## TiZr2C2 (C2/m, #12), (101) face
r2SCAN results
electron work function: 3.38 eV

## B35 iron germanide, (20-21) face
r2SCAN results
electron work function: 4.52 eV